Computed values

At the r2SCAN level, the orthorhombic Sn₂Ge₃C (100) surface [Imm2] (t_film = 7.8 Å) shows an electron affinity χ of 4.3 eV. According to HSE06, a neutral O vacancy (next to 1 Cd and 5 Zn) in monoclinic Zn₅CdO₆ [C2/m] (24-atom host supercell) has an average outward breathing displacement of the defect's nearest neighbours of -0.035 angstrom and a largest host-atom relaxation distance of 0.557 angstrom. According to OFR2, tetragonal Sn₂Ru [I4/mcm] has a formation energy per atom of -0.1 eV atom⁻¹. At the AM05+U level, orthorhombic InPd₂Ni₂Gd [Imm2] shows a total magnetic moment per atom of 1.2 μB per atom. At the r2SCAN+SOC level, Nb substituting for Hf in CaHfIr [P4/nmm] (1 in 8) shows an energy of substitution of 0.7 eV. At the PBEsol level, a neutral In-on-Rh antisite in YRhPdIn [F-43m] (32-atom cell, from the pure elements) shows a formation energy E_f of 0.9 eV. According to PBEsol, N replacing S (4-fold site) in rhombohedral Pd₃S₈ [R3̄] (1 in every 24 substituted) has a density of electronic states g(E) within roughly 0.4 eV on either side of the Fermi level of 0.433 states/eV per atom. According to HSE06, the monoclinic Nb₂AlTiC₄ (010) surface [C2/m] (t_film = 6.2 Å) has a theoretical Eg of 0.0 eV.